Calculated properties

KPdO6Br (space group P312, trigonal) was studied in SevenNet-0+D3(BJ) (machine-learned potential), where its volume equals 15.2 Å³ per atom.
TiSi5C6 (space group P3m1, trigonal) was studied in MS-PBEl, where its volume equals 10.9 Å³ per atom.